DFT (r2SCAN) run on tetragonal La₂NbAg [P4/nmm] finished: density = 6.99 g/cm³, energy above competing phases = 61 meV/atom, cohesive energy = 4.37 eV/atom, states at Fermi level = 0.97 per eV per atom
DFT (r2SCAN) run on Cr3Be3C [Fd-3m] finished: energy of formation = -0.10 eV/atom
hybrid DFT (HSE06) run on orthorhombic LiCu₃Mn₅O₁₂ [I2₁2₁2₁] finished: energy of formation = -1.45 eV/atom
derived from G₀W₀@HSE06 run on chalcopyrite BeSiAs₂ finished: widening of HSE06's gap by G0W0 = 0.41 eV